Calculated properties

formula; space group; case; method; remark; result
LaLuO3; Pnma, orthorhombic; +3% strain applied along the [001] axis; PBEsol; -; first-shell Lu bond distance (max.) 2.218 Å
LuTaO4; P2/c, monoclinic; (001) in-plane biaxial strain of -3%; PBE; -; "first-shell Lu bond distance (max.) 2.259 Å; out-of-plane strain ε⊥ for the (001) orientation 1.660 %"
LuYO3; P3m1; -1% biaxial strain in the (0001) plane; PBEsol; doubtful; first-shell Lu bond distance (max.) 2.213 Å
LuGaPAs; Pmm2, orthorhombic; (010) in-plane biaxial strain of +0.8%; PBEsol; -; "first-shell Lu bond distance (max.) 2.704 Å; out-of-plane strain ε⊥ for the (010) orientation -0.688 %"
LuVIn; Fmm2; -; PBEsol; -; first-shell Lu bond distance (max.) 3.594 Å
LuInGaAlO6; Cm; +2.4% uniaxial strain along [010]; PBE; -; "first-shell Lu bond distance (max.) 2.430 Å; average Poisson strain -0.418 %"
Lu2RhCoC2; Pmmm, orthorhombic; (100) in-plane biaxial strain of -0.75%; PBEsol; -; "first-shell Lu bond distance (max.) 2.440 Å; out-of-plane strain ε⊥ for the (100) orientation 0.277 %"
LuScSi2O7; C2, monoclinic; 4 GPa; r2SCAN; -; "first-shell Lu bond distance (max.) 2.317 Å; relative volume change -2.404 %"